When trigonal CdHgTe2 [P3m1] is calculated with r2SCAN meta-GGA, the volume per atom is 35 A^3/atom.

We ran GGA-PBEsol on sulvanite-type copper tantalum telluride and found that its volume per atom is 25 A^3/atom.

When tetragonal Ni2NCl [P-4m2] is calculated with PET-OMAD-S (machine-learned potential), the single-crystal elastic constant C44 is 0.87 GPa and the Voigt-Reuss-Hill Poisson ratio ν_VRH is 0.429.

We ran PBE+D3(BJ) on MgSn3Cd2O6 [P4mm] (at 1.5 GPa) and found that its lattice constant a is 3.977 Å, its length of lattice vector c is 11.83 Å, its ρ is 6.223 g/cm3, its mean NN distance is 2.176 Å, its min. Sn–1NN distance is 2.249 Å and its longest Sn–X distance (X = first-shell neighbor) is 2.283 Å.

When HfSiC2 [P3m1] (+1.5% shear strain between [1-100] and [0001]) is calculated with WC, the calculated energy gap is 1.0 eV.

When cubic rubidium lead iodide is calculated with GGA-PBE, the m_e* is 0.18 m_0.

We ran GGA-PBEsol on CuCNO [R3m] and found that its m_e* is 0.63 m_0.

We ran r2SCAN+D3(BJ) on monoclinic titanium orthosilicate [P2] and found that its volume per atom is 15 A^3/atom.